Simulation summary

According to hybrid DFT (HSE06), an In atom (bonded to 7 O at 2.19 to 2.47 Å; bonded to the added O; 5.4 Å into the amorphous InGa3Zn2O8 from the other interface) at interstitial O (charge -2; 6.5 Å into the amorphous InGa3Zn2O8 from the interface) in a stack of amorphous Al$_2$O$_3$ on an amorphous InGa$_3$Zn$_2$O$_8$ substrate (remark: one small model of the interface; includes a wider rearrangement of the stack; atoms move off their sites) has an intrinsic-atomic-orbital (IAO) charge of In (ground state) of 1.21 e.

At the hybrid DFT (HSE06) level, an In atom (bonded to 5 O at 2.07 to 2.19 Å; 2.7 Å from the defect's centre; 6.1 Å into the amorphous InGaZnO4 from the interface) at an O vacancy with added 2 H (charge +4; 6.3 Å into the amorphous InGaZnO4 from the interface) in a stack of amorphous Al2O3 on amorphous InGaZnO4 (remark: one small model of the interface; includes a wider rearrangement of the stack; an unsure alignment; the passivant doesn't stay bonded at the defect) shows an intrinsic-atomic-orbital (IAO) charge of In (ground state) of 1.23 e.